Ni2CuIn4 in R-3m was studied in HSE06, where its heat of formation equals -0.08 eV/atom.
Within PBEsol, TiNiCu2 in F-43m is found to have a bulk modulus K of 175 GPa.
LuCoGa5 in P4/mmm was studied in LAK, where its density of states within about 0.2 eV of the Fermi energy equals 0.246 states/eV per atom.
La3RuAl in Fmmm was studied in PET-OMat-S (machine-learned potential), where its heat of formation equals -0.29 eV/atom.